Computed values

4H-silicon carbide, C_Si-O_C, 4H crystal, complex on hexagonal (h) carbon and cubic (k) silicon sites, Q = +1, electron spin 1/2, roughly Cs geometry by r²SCAN on HSE06 geometries → total carbon spin population 0.73 electrons, total oxygen spin population 0.02 electrons, total silicon spin population 0.26 electrons